* vacant O site at the 180° domain wall lying in the (100) plane of the polar o-phase (Pca2₁) of Hf0.5Zr0.5O2, tetragonal pattern maintained, in-register polar layers, cation planes alternating along the c axis, defect charge +2, position (0.25, 0.25, 0.25) in nonpolar parent coordinates, O site with CN = 4, DW area per defect 51 Å²: r2SCAN on r2SCAN+rVV10 geometries (remark: not checked against measurements; the periodic cell distorts the wall's potential step; uncorrected for its images' field, which can attract the wall) absolute value of the defect energy difference between the two domains 0.045 eV
* La_Hf + V_O complex at the (100)-plane 180° domain wall in Pca2₁ orthorhombic HfO2, tetragonal mode unflipped at the wall, zero polar-layer shift, total defect charge +1, sites (0, 0, 0) and (0.25, -0.25, 0.25) of the nonpolar prototype cell, 3-fold O site, areal pair density 1/(51 Å²): r2SCAN on r2SCAN+rVV10 geometries (remark: not checked against measurements; the defect changes its form as the wall passes; the defect's form is only metastable; uncorrected for its images' field, which can attract the wall) absolute value of the defect energy difference between the two domains 0.479 eV
* La_Hf + V_O complex at the (100)-plane 180° domain wall in Pca2₁ orthorhombic Hf0.5Zr0.5O2, tetragonal pattern inverted, polar layers in registry, alternating-layer cation order along c, q = +1, defect sites (0, 0, 0) and (0.25, -0.25, -0.25) in the nonpolar reference cell, 3-coordinate O site, 1 complex per 51 Å² of DW: LDA on r2SCAN+rVV10 geometries (remark: not checked against measurements; the defect partly reverses its neighbours; the defect changes its form as the wall passes; uncorrected for its images' field, which can attract the wall) absolute value of the defect energy difference between the two domains 0.160 eV
* Al_Hf defect at the head-to-tail 90° (011) domain wall in Pca21 HfO2, twin domains related by (a,c,b), b and c interchanged, defect charge -1, site (0, 0, 0) of the nonpolar parent cell, 74 Å² of wall per defect: PBEsol on r2SCAN+rVV10 geometries (remark: not checked against measurements; the periodic cell distorts the wall's potential step; uncorrected for its images' field, which can attract the wall) absolute value of the defect energy difference between the two domains 0.001 eV
* Y in place of Zr paired with a vacancy of O at the 180° domain wall on (100) in polar orthorhombic (Pca21) ZrO2, with the tetragonal pattern reversed and the polar layers in register, charge +1, defect at (0, 0, 0) and (-0.25, -0.25, 0.25) of the non-polar parent's cell, 3-fold O site, one defect per 51 Å² of wall: HSE06 on r2SCAN+rVV10 geometries (remark: not checked against measurements; uncorrected for its images' field, which can attract the wall) absolute value of the defect energy difference between the two domains 0.006 eV
* Al in place of Hf paired with a vacancy of O at the 180° domain wall on (100) in polar orthorhombic (Pca21) Hf0.5Zr0.5O2, with the tetragonal pattern reversed and the polar layers in register, cations ordered in planes that alternate along c, charge +1, defect at (0, 0, 0) and (0.25, -0.25, 0.25) of the non-polar parent's cell, 3-fold O site, one defect per 51 Å² of wall: r2SCAN on r2SCAN+rVV10 geometries (remark: not checked against measurements; the defect changes its form as the wall passes; uncorrected for its images' field, which can attract the wall) absolute value of the defect energy difference between the two domains 0.012 eV
* vacant O site at the 180° domain wall lying in the (100) plane of the polar o-phase (Pca2₁) of HfO2, tetragonal motif maintained across the boundary, polar layers not offset, defect with charge 0 at (0.25, 0.25, 0.25) in the paraelectric parent cell, O site in 4-fold coordination, 51 Å² of boundary per defect: r2SCAN+rVV10 (remark: not checked against measurements) absolute value of the defect energy difference between the two domains 0.003 eV
* La dopant on the Zr site at the 180° (010) domain wall in orthorhombic Pca2_1 ZrO2, same tetragonal distortion in both domains, no polar-layer offset, q = -1, defect at nonpolar parent coordinates (0, 0, 0), 54 Å² of DW per defect: r2SCAN on r2SCAN+rVV10 geometries (remark: not checked against measurements; uncorrected for its images' field, which can attract the wall) absolute value of the defect energy difference between the two domains 0.000 eV
* Y_Hf + V_O complex at the (010)-plane 180° domain wall in Pca2₁ orthorhombic Hf0.5Zr0.5O2, tetragonal pattern maintained, in-register polar layers, cation planes alternating along the c axis, defect charge +1, sites (0, 0, 0) and (-0.25, -0.25, 0.25) in nonpolar parent coordinates, O site with CN = 3, DW area per defect 53 Å²: PBEsol on r2SCAN+rVV10 geometries (remark: not checked against measurements; uncorrected for its images' field, which can attract the wall) absolute value of the defect energy difference between the two domains 0.062 eV
* Sc dopant on the Zr site at the 180° (010) domain wall in orthorhombic Pca2_1 ZrO2, same tetragonal distortion in both domains, no polar-layer offset, q = -1, defect at nonpolar parent coordinates (0, 0, 0), 54 Å² of DW per defect: LDA on r2SCAN+rVV10 geometries (remark: not checked against measurements; uncorrected for its images' field, which can attract the wall) absolute value of the defect energy difference between the two domains 0.000 eV
* Y_Hf + V_O complex at the (010)-plane 180° domain wall in Pca2₁ orthorhombic HfO2, tetragonal mode unflipped at the wall, zero polar-layer shift, total defect charge +1, sites (0, 0, 0) and (-0.25, -0.25, -0.25) of the nonpolar prototype cell, 3-fold O site, areal pair density 1/(53 Å²): HSE06 on r2SCAN+rVV10 geometries (remark: not checked against measurements; uncorrected for its images' field, which can attract the wall; the defect changes its form as the wall passes) absolute value of the defect energy difference between the two domains 0.067 eV
* La_Al at the 180° (10-10) domain wall in wurtzite AlN, zigzag-type IDB*, defect charge state 0, defect coverage of one per 93 Å² of wall: r2SCAN on r2SCAN+rVV10 geometries (remark: not checked against measurements) absolute value of the defect energy difference between the two domains 0.000 eV
* Zr in place of Hf at the 180° domain wall on (100) in polar orthorhombic (Pca21) HfO2, with the tetragonal pattern kept and the polar layers in register, charge 0, defect at (0.5, 0, 0.5) of the non-polar parent's cell, one defect per 51 Å² of wall: LDA on r2SCAN+rVV10 geometries (remark: not checked against measurements) absolute value of the defect energy difference between the two domains 0.001 eV
* H dopant on the O site at the 180° (100) domain wall in orthorhombic Pca2_1 HfO2, with the tetragonal pattern reversed and the polar layers in register, charge +1, defect at (0.25, 0.75, 0.25) of the non-polar parent's cell, 3-fold O site, one defect per 51 Å² of wall: PBEsol on r2SCAN+rVV10 geometries (remark: not checked against measurements; uncorrected for its images' field, which can attract the wall) absolute value of the defect energy difference between the two domains 0.002 eV
* N dopant on the O site at the 180° (100) domain wall in orthorhombic Pca2_1 HfO2, tetragonal motif maintained across the boundary, polar layers not offset, defect with charge -1 at (0.25, 0.75, 0.25) in the paraelectric parent cell, O site in 3-fold coordination, 51 Å² of boundary per defect: LDA on r2SCAN+rVV10 geometries (remark: not checked against measurements; uncorrected for its images' field, which can attract the wall) absolute value of the defect energy difference between the two domains 0.004 eV
* Mg dopant on the Hf site at the 180° (010) domain wall in orthorhombic Pca2_1 Hf0.5Zr0.5O2, tetragonal motif maintained, polar layers lined up, layer-by-layer cation alternation along the c axis, -2 charge state, defect at x = 0, y = 0, z = 0 of the nonpolar parent cell, 1 defect per 53 Å² of domain wall: PBEsol on r2SCAN+rVV10 geometries (remark: not checked against measurements; uncorrected for its images' field, which can attract the wall) absolute value of the defect energy difference between the two domains 0.000 eV
* Sr in place of Hf at the 180° domain wall on (010) in polar orthorhombic (Pca21) Hf0.5Zr0.5O2, with the tetragonal pattern kept and the polar layers in register, cations ordered in planes that alternate along c, charge -2, defect at (0, 0, 0) of the non-polar parent's cell, one defect per 53 Å² of wall: LDA on r2SCAN+rVV10 geometries (remark: not checked against measurements; uncorrected for its images' field, which can attract the wall) absolute value of the defect energy difference between the two domains 0.001 eV
* Al in place of Zr at the 180° domain wall on (010) in polar orthorhombic (Pca21) ZrO2, with the tetragonal pattern kept and the polar layers in register, charge -1, defect at (0, 0, 0) of the non-polar parent's cell, one defect per 54 Å² of wall: PBEsol on r2SCAN+rVV10 geometries (remark: not checked against measurements; uncorrected for its images' field, which can attract the wall) absolute value of the defect energy difference between the two domains 0.000 eV